Formula & Symmetry & Case & Theory & Remark & a$_{iso}$(¹¹⁹Sn) [MHz] & Anisotropic part (A∥ − a)/2 of the ¹¹⁹Sn hyperfine interaction [MHz] \\
\hline
tetragonal rutile tin(IV) oxide & - & cadmium substitutional on tin, charge -1, spin 1/2, about C2h symmetry, nucleus: Sn with 6 O at 1.99 to 2.08 Å, 2.04 Å from the atom with the most spin, mean of 2 alike & DD-PBE0 on HSE06 geometries & the isotropic part lacks core polarization & 162 & 1.00 \\
monoclinic HfO2 & P21/c & Lu on Hf's site next to Sn on Hf's site, charge 0, spin 1/2, about C1 symmetry, nucleus: Sn with 6 O at 2.00 to 2.13 Å, part of the defect, 2.68 Å from the atom with the most spin & HSE & the isotropic part lacks core polarization & 110 & 6.72 \\